Computed values

HSE predicts that VNi5 (F-43m) has a lowest optical phonon at the zone centre (negative if imaginary) of 65.04 cm⁻¹. r2SCAN+D3(BJ) predicts that N2H8AtCl (F-43m) (at 1.5 GPa) has a lowest optical phonon at the zone centre (negative if imaginary) of 91.92 cm⁻¹, a mean electronic relative permittivity of 3.276, a long-wavelength refractive index (mean over directions) of 1.810 and a birefringence (extraordinary less ordinary index) of 0.000.